Computed values

Formula & Symmetry & System & Functional & Result \\
\hline
Ca13Ir2 & P-1, triclinic & Ir-193 Moessbauer spectrometry & r2SCAN & Ir Mössbauer isomer shift with respect to iridium metal 2.98 mm/s \\
CaLaNi6Pd2B2 & P6/mmm, hexagonal & - & r2SCAN & interband ε2 averaged over 800–2500 nm 41 \\
Rb2SrRu2O7 & I4/mmm, tetragonal & - & r2SCAN & first-neighbor distance r(Ru–O) 1.84 Å; first-neighbor distance r(Sr–O) 2.71 Å; first-neighbor distance r(Rb–O) 2.79 Å \\
Rb2Hg2PdBr4Cl4 & C2/m, monoclinic & - & r²SCAN+rVV10 & mean Bader charge on rubidium atoms 0.87 e; mean Bader charge on mercury atoms 0.74 e; mean Bader charge on palladium atoms 0.65 e; mean Bader charge on bromine atoms -0.40 e; mean Bader charge on chlorine atoms -0.57 e \\